Simulation summary

[rev-vdW-DF2] Ir(111) surface with a (2×2) overlayer of O in fcc hollows at 0.25 ML coverage, band of the bend of CH bonded to two C, Ir and Pt (mixed with the bend of CH bonded to two C and Pt; C-C stretch of CH bonded to two C and Pt; the 2nd highest in wavenumber of 4 such; one mode per cell) at the reacting site after the step Pt(MeCp)Me3 → C9H15Pt* + H* (Pt(MeCp)Me3 dissociates at a C-H bond of the ring's methyl), 1.0 nm² cell (remark: not checked against measurements; the product may have lower forms): surface-normal component of the infrared intensity per cell = 0.1 km/mol